r2SCAN on r2SCAN+rVV10 geometries gives a Pca2_1 ZrO2 (111) slab in vacuum (3 cation layers) (c as the polar axis, uptake of 4 H2O per surface in a 46 Å² cell) (remark: the same calculation in r2SCAN+rVV10 missed its lab check; includes the effect of the field from its faces' net charge) a mean H2O uptake energy per molecule, relative to the adsorbate-free film (negative if downhill) of -1.126 eV. r2SCAN on r2SCAN+rVV10 geometries gives a Pca2_1 HfO2 (001) slab in vacuum (6 cation layers) (polar axis: c, cell area: 26 Å², NH3 uptake: 1 per face per cell, face labels: as-cut polarization) (remark: not checked against measurements; the film left that phase as it relaxed, and what it became depends on the search; rough, as the bare film leaves this phase) a mean NH3 uptake energy per molecule, relative to the adsorbate-free film (negative if downhill) of -0.947 eV. r2SCAN on r2SCAN+rVV10 geometries predicts that a Pca2_1 Hf0.5Zr0.5O2 (001) slab in vacuum (2 cation layers) (polar c axis, layer-by-layer Hf/Zr ordering, OH⁻ and H⁺ adsorbed on the positive and negative faces respectively, each at 1 per 26 Å²) (remark: not checked against measurements; it may have no barrier to the lower form; rough, as the bare film leaves this phase; only metastable) has a ΔE_rxn per pair of charges added to the faces (clean-slab reference, H2O consumed, exothermic if negative) of -0.718 eV.